Crystal  Case  Functional  Remark  Adsorption energy before reaction (negative if bound) [eV]
amorphous SiO2 with 4.1 OH per nm²  etch step (*O)3SiF + HF(g) → (*O)2SiF2 + *OH (HF breaking the Si-O back bond), at a site where one Si atom starts bonded to F at 1.59, O at 1.60, O at 1.63, O at 1.63 Å, 1.45 nm² cell  ωB97M-V//r2SCAN+rVV10 with a CCSD(T) cluster correction  not checked against measurements; one patch of a glass that a learned potential made; one site of one small amorphous model; the reference surface relaxed to a lower form; the surface is metastable, as it has a lower form  -0.61